optB88-vdW//rev-vdW-DF2 run on HI(ads) → H(ads) + I(ads) over Mo(110) at 2.7 nm⁻² CH2CHCH2 precoverage, slab area 1.12 × 10⁻¹⁴ cm² per cell (remark: the same calculation in rev-vdW-DF2 missed its lab check on clean surfaces' barriers; the clean surface was searched harder than the layer; the clean surface's value is doubtful) finished: TS energy shift, covered minus clean surface, gas-referenced = 0.36 eV
RPBE//rev-vdW-DF2 run on NH3* → NH2* + H* on Ru(0001) with 1.9 nm⁻² of preadsorbed N,N'-dimethylacetamidinate, 1.59 nm² cell, Me-amd: N,N'-dimethylacetamidinate (remark: the clean surface's cell may differ in width) finished: TS energy shift, covered minus clean surface, gas-referenced = 0.22 eV